Calculated properties

orthorhombic Y3ScIn2N6 (Pmmm) / SevenNet-l3i5 (machine-learned potential) / aggregate shear-wave velocity VS 3.705 km/s / Debye temperature derived from elastic moduli 512.3 K
orthorhombic Cd4ZnS4Te (Imm2), (100)-oriented surface, 8.3 Å thick / hybrid DFT (HSE06) / ionization potential 5.58 eV
monoclinic RhNbO4 (P2/c), (001)-oriented surface, 7.7 Å thick / hybrid DFT (HSE06) / ionization potential 6.75 eV
trigonal BaBi2O6 (P-31m), (10-11)-oriented surface, 11.1 Å thick / DFT-PBEsol / surface energy per unit area 0.67 J/m²
orthorhombic LuAlO3 (Imma), In on the Al site, 1 out of 8 / r2SCAN+D3(BJ)-ATM / substitution energy E_sub 5.48 eV
cubic SrLaAgIn (F-43m) / DFT (r2SCAN) / a-axis lattice constant 7.867 angstrom / volumetric mass density 6.129 g/cm^3 / average nearest-neighbor distance ⟨dNN⟩ 3.406 angstrom / minimum distance between any two atoms 3.406 angstrom
tetragonal IrCuO4 (I41md), (110)-oriented surface, 8.8 Å thick / DFT-PBEsol / surface energy per unit area 1.43 J/m²
hexagonal Na3Ca3AlP4 (P63mc), Sb on the P site (4-fold site), 1 out of 16 / BLYP / computed largest gap near EF 1.169 eV / computed energy separation between the highest filled and lowest empty states 1.169 eV
rhombohedral YNi2CuGa4 (R-3m), (10-10)-oriented surface, 4.7 Å thick / DFT-PBEsol (remark: doubtful: the cells may differ in a second way, such as a distortion that only some of them made, so their differences needn't come from the stated change) / work function 3.83 eV
tetragonal RuPtNi2Al2 (P4mm) / DFT (r2SCAN) / heat of formation -0.43 eV/atom
orthorhombic Pb3CdS4 (Imm2) / HSE12+SOC / me* 0.22 m0
In4AlN2As3 (R3m), (11-20) surface, 3.9 Å film / BLYP / ionization potential 4.68 eV
zinc-blende GaN (F-43m), Au on the Ga site, 1 out of 16 / r2SCAN+rVV10 / net spin magnetic moment per cell 2 μ_B / largest on-site spin moment 0.461 μ_B
tetragonal NbNi4P2 (P42/mnm) / hybrid DFT (HSE06) (remark: doubtful: it includes the strain energy of another functional's geometry) / heat of formation -0.68 eV/atom
Nb4Ir5 (I4/mmm) / DFT-PBEsol / V/N 15.6 Å3/atom
rhombohedral CsAcTe2 (R-3m), Sb on the Te site, doped with 25% antimony / DFT (r2SCAN) / net spin magnetic moment per cell 1 μ_B